Simulation summary

With PBE0-D3(BJ)//ωB97X-D3(BJ), we obtain for the gas-phase electron-impact dissociative ionization e + Ni(CO)2(OH2) → Ni(CO)2⁺ + H2O + 2e (remark: not checked against measurements; the double hybrid and the other functionals disagree) a thermodynamic threshold (T = 0 K) of 8.00 eV. With PBE0-D3(BJ)//ωB97X-D3(BJ), we obtain for electron ionization of gaseous Co(CO)4 with neutral loss of Co(CO)3 to leave CO⁺ and 2 free electrons (remark: not checked against measurements) a thermodynamic threshold (T = 0 K) of 15.24 eV. With PBE0-D3(BJ)//ωB97X-D3(BJ), we obtain for the ionizing electron–SnH2Cl collision yielding a SnH2 cation made of loosely bound fragments, neutral Cl and 2 free electrons in the gas phase (remark: not checked against measurements) a thermodynamic threshold (T = 0 K) of 10.68 eV. With PBE0-D3(BJ)//ωB97X-D3(BJ), we obtain for the gas-phase dissociative electron attachment e⁻ + Sn(OH)(Me-amd) → Sn(OH)⁻ + Me-amd (Me-amd: N,N'-dimethylacetamidinato) (remark: not checked against measurements) a thermodynamic threshold (T = 0 K) of 2.51 eV. Calculations on the gas-phase dissociative electron attachment e⁻ + NiCpF → NiCp⁻ + F with B2GP-PLYP-D3(BJ)//ωB97X-D3(BJ) (remark: not checked against measurements; a ground state's spin is unsure) yield a thermodynamic threshold (T = 0 K) of 3.94 eV. Calculations on the electron-induced dipolar dissociation of gaseous SiCl3(OH) into Cl⁻ and SiCl2(OH)⁺ with r2SCAN-D4//ωB97X-D3(BJ) (remark: not checked against measurements) yield a thermodynamic threshold (T = 0 K) of 8.72 eV. With r2SCAN-D4//ωB97X-D3(BJ), we obtain for the gas-phase ion-pair formation e⁻ + Ni(CO)3(CNMe) → Ni(CO)2(CNMe)⁻ + CO⁺ + e⁻ (CNMe: methyl isocyanide) (remark: not checked against measurements) a thermodynamic threshold (T = 0 K) of 14.24 eV. Calculations on electron-impact dissociative attachment of RuF(CO) gas forming Ru(CO) and F⁻ with ωB97M-V//ωB97X-D3(BJ) (remark: not checked against measurements) yield a thermodynamic threshold (T = 0 K) of 0.99 eV.